{"compound": "(10-10)-oriented SSn3Te2 surface", "space_group": "P-3m1", "system": "11.2 Å thick film", "method": "r2SCAN", "electron work function [eV]": 4.34}
{"compound": "MoReS4", "system": "sheet", "method": "LDA", "electron work function [eV]": 4.72}
{"compound": "NiO", "system": "(001) thin film, thickness ~8 Å, Zn replacing the outermost Ni atoms", "method": "PBE", "electron work function [eV]": 3.85}
{"compound": "(11-20)-oriented TiP-type AsZr surface", "space_group": "P63/mmc", "system": "7.6 Å thick film", "method": "PBEsol", "electron work function [eV]": 4.10}
{"compound": "BC17", "system": "2D sheet", "method": "HSE06", "electron work function [eV]": 5.32}
{"compound": "CoNiSi2", "space_group": "Pmc21", "system": "(010) surface, 5.8 Å film", "method": "PBE", "electron work function [eV]": 4.31}
{"compound": "CoNiAl2", "space_group": "P21", "system": "(100) surface, 4.6 Å film", "method": "PBEsol", "electron work function [eV]": 4.69}
{"compound": "(001)-oriented CHf2N2Ti surface", "space_group": "I4/mmm", "system": "13.7 Å thick film", "method": "r2SCAN+SOC", "electron work function [eV]": 2.27}
{"compound": "(010)-oriented Si4TiZr surface", "space_group": "Amm2", "system": "7.2 Å thick film", "method": "PBE", "electron work function [eV]": 4.35}
{"compound": "(101)-oriented CuAl2-type NiTa2 surface", "system": "9.4 Å thick film", "method": "LDA", "electron work function [eV]": 4.53}
{"compound": "(110)-oriented MoSi4Ti surface", "space_group": "F222", "system": "6.1 Å thick film", "method": "PBEsol", "electron work function [eV]": 4.15}
{"compound": "(10-10)-oriented hexagonal BiNa3 surface", "space_group": "P63/mmc", "system": "14.0 Å thick film", "method": "PBEsol", "electron work function [eV]": 3.16}
{"compound": "(001)-oriented Al3Ru2 surface", "space_group": "I4/mmm", "system": "14.2 Å thick film", "method": "PBEsol", "remark": "doubtful: the k-mesh, or the interpolation on it, may be too coarse", "electron work function [eV]": 3.33}
{"compound": "β-FeB", "space_group": "Pnma", "system": "(001) surface, 4.0 Å film", "method": "LDA", "electron work function [eV]": 5.13, "measured": "FeB (Pnma): work function 3.6 eV"}
{"compound": "(11-20)-oriented CNbTi surface", "space_group": "P3m1", "system": "6.1 Å thick film", "method": "PBEsol", "electron work function [eV]": 3.35}
{"compound": "InPbTe2", "system": "(110) thin film, parent-cubic {100} orientation, thickness of about 13 Å, with replacement of the outermost lead by tin", "method": "PBEsol", "electron work function [eV]": 4.45}